Simulation summary

With DFT (r2SCAN), we obtain for Al3S4 [Fd-3m] a crystallographic density Dx of 2.757 g/cm3, an average nearest-neighbor distance of 2.334 Å, a unit-cell edge length a of 10.03 Å and a shortest interatomic distance involving Al of 2.293 Å. With DFT (r2SCAN), we obtain for NaAu2PO4 [I-42m] a crystallographic density Dx of 7.861 g/cm3, an average nearest-neighbor distance of 1.866 Å, a unit-cell edge length a of 6.098 Å, a lattice parameter c of 5.817 Å and a mean distance d_avg of the 18 nearest atoms from the Na site of 3.057 Å.